Calculated properties

## MgCd3SnSiO8 (R3m)
PW91 results
remark: doubtful: it includes the strain energy of another functional's geometry
mixing energy relative to Mg4SnSiO8 and Cd4SnSiO8 in the F-43m structure: 21.75 meV/atom